DD-PBE0 on HSE06 geometries predicts that W on Hf's site next to a vacancy of O in monoclinic HfO2 (P21/c) (charge +2, spin 1, on the O site with 3 Hf at a mean 2.08 Å, about C1 symmetry, nucleus: W with 6 O at 1.93 to 2.23 Å, part of the defect and with the most spin) (remark: transition-metal guests' couplings missed their lab check; the orbital term is left out, and may be large; the isotropic part lacks core polarization) has an axial part b of the tungsten-183 hyperfine interaction (A∥ = a$_{iso}$ + 2b) of 13.7 MHz.
PBEsol on HSE06 geometries predicts that the tungsten–hydrogen complex (W$_{Hf}$–H$_{i}$) in HfZrO$_{4}$ (Pc) (polar orthorhombic phase, Hf and Zr in alternate (001) planes, charge +1, spin 1, about C1 symmetry, nucleus: W with 7 O at 2.03 to 2.21 Å and 1 H at 2.41 Å, part of the defect and with the most spin) (remark: transition-metal guests' couplings missed their lab check; the orbital term is left out, and may be large; the isotropic part lacks core polarization) has an axial part b of the tungsten-183 hyperfine interaction (A∥ = a$_{iso}$ + 2b) of 9.48 MHz.
PBEsol on HSE06 geometries predicts that W on In's site next to Zn on Ga's site in InGaZnO4 (P2/m) (Ga and Zn ordered in rows, charge +1, spin 1/2, on the In site with 6 O at a mean 2.19 Å, about C1 symmetry, nucleus: W with 6 O at 1.87 to 2.07 Å, part of the defect and with the most spin) (remark: transition-metal guests' couplings missed their lab check; the orbital term is left out, and may be large; the isotropic part lacks core polarization) has an axial part b of the tungsten-183 hyperfine interaction (A∥ = a$_{iso}$ + 2b) of -30.0 MHz.